Calculated properties

* HfWO4 in Cmmm, Ta substituting for W, 1 in 4: WC (remark: doubtful: it includes the strain energy of another functional's geometry) substitutional energy -3.23 eV